## Ca2LaTaO6 [R-3]
PBEsol results
elastic stiffness constant C13: 74.49 GPa
elastic stiffness constant C33: 193.1 GPa
elastic stiffness constant C44: 58.68 GPa
ν_VRH: 0.295
isotropic aggregate V_P: 6.120 km s⁻¹
transverse acoustic velocity v_T in polycrystalline form: 3.301 km s⁻¹

## AlB2N3 [I-4m2], at 3 GPa
GW (G0W0@HSE06) results
calculated minimum direct energy gap: 5.612 eV

## layered LiMoO₂ [R3̄m, rhombohedral], under 2 GPa
PBEsol results
N(E) within ~0.2 eV of E_F: 0.238 states/eV per atom
average v_F: 6.654 10⁵ m/s

## TiMoRu₃Co₃ [P4mm, tetragonal]
r2SCAN results
density: 10.23 g/cc
nearest-neighbor distance averaged over all atoms: 2.553 angstrom
lattice constant a: 3.696 angstrom
c-axis lattice parameter: 7.410 angstrom
mean distance d_avg of the 12 nearest atoms from the Co site: 2.573 angstrom

## K₂HfCl₄Br₂ [I4/m, tetragonal]
r2SCAN results
low-frequency dielectric constant: 6.8

## PbF₄ [I4/mmm, tetragonal], ε_biax = +0.5% in the (001) plane
HSE06@PBE results
calculated minimum direct energy gap: 4.087 eV

## NiSe₆Br₂ [P1̄, triclinic]
r2SCAN+rVV10 results
enthalpy of formation: -0.22 eV per atom

## Cd₃Zn₂Se₃STe [Cm, monoclinic], -1% [010] uniaxial strain
HSE06 results
frequency of the lowest Γ-point optical mode (negative values denote imaginary frequencies): 34.92 cm^-1

## VRhSn [F-43m], on the lattice of TaRhSn
HSE06 results
calculated band gap: 1.36 eV

## BaAuIn2Si [I4mm]
PBEsol results
basal-plane ρλ: 16.39 10⁻¹⁶ Ω m²
ρλ along the c-axis: 41.23 10⁻¹⁶ Ω m²
ν_VRH: 0.296
isotropic aggregate V_P: 3.546 km s⁻¹
transverse acoustic velocity v_T in polycrystalline form: 1.908 km s⁻¹
Debye temperature from elastic wave velocities: 218.6 K

## Cs₂PuBrCl₅ [Cm, monoclinic]
HSE06 results
calculated band gap: 2.82 eV

## VFeRhPt [Pmmm], -0.5% uniaxial strain along [001]
PET-OMat-S (machine-learned potential) results
frequency of the lowest Γ-point optical mode (negative values denote imaginary frequencies): 97.10 cm^-1